Na5Nd4Si4O16F (space group I-4), neodymium vacancy by DFT-HSE06 (remark: further charges may be stable; 4f levels left out) => acceptor level (0/−) above Ev 1.11 eV, acceptor level (0/−) below Ec 5.21 eV, transition level (−/3−) above Ev 2.04 eV, transition level (−/3−) below Ec 4.29 eV
Na3SbO3 (space group I-43m), magnesium on the sodium site, growth conditions most conducive to defect formation by r²SCAN with HSE06 band edges (remark: further charges may be stable) => defect formation energy at mid-gap 1.16 eV
LiLa2SbO6 (space group P21/c), (10-1) surface, ending in O over O by DFT-r2SCAN => ESS − EV (filled surface states) 0.14 eV, lowest empty surface level below the bottom of the conduction band 0.95 eV, half the trace of the surface stress tensor (tensile positive) 0.7 N/m
TiNb3O6 (space group R-3), niobium vacancy, growth conditions most conducive to defect formation by r²SCAN with HSE06 band edges (remark: further charges may be stable) => defect formation energy at mid-gap 2.93 eV
Ca3InP3 (space group Pnma), (101) surface, ending in Ca over Ca, P and P, from the bulk band edges by DFT-HSE06 => E_vac − E_CBM 1.35 eV
PbZrO4 (space group I41/a), (001)-oriented surface, 2 O termination above PbZr, from the bulk band edges by DFT-r2SCAN => VBM depth below vacuum 7.40 eV
zinc-blende InP, complex of the indium vacancy and antisite phosphorus on the indium sublattice by DFT-HSE06 (remark: P_In–v_In(+1) can rearrange into a lower defect; P_In–v_In can rearrange into a lower defect; another spin is within 0.1 eV) => net spin moment at charge +1 0 μ_B
LaSbO4 (space group P21/c), (100) surface, ending in O over La, from the bulk band edges by DFT-r2SCAN => E_vac − E_CBM 1.94 eV
monoclinic ZnSiO3 pyroxene, (110)-oriented surface, O termination above Zn by DFT-r2SCAN => outward relaxation of surface O atoms relative to the slab center 0.05 Å
Mn2Co4GaSi (space group R-3m), (0001)-oriented surface, half a layer of Ga termination above Co by DFT-r2SCAN => outward relaxation of surface Ga atoms relative to the slab center -0.12 Å
Ag2CuFeF7 (space group C2/c), (20-1)-oriented surface, half a layer of F termination above F and F, from the bulk band edges by r²SCAN+U => VBM depth below vacuum 6.45 eV
Y2Te3 (space group R-3m), interstitial hydrogen by r²SCAN+rVV10 with HSE06 band edges => transition level (+/−) above Ev 0.73 eV, transition level (+/−) below Ec 0.78 eV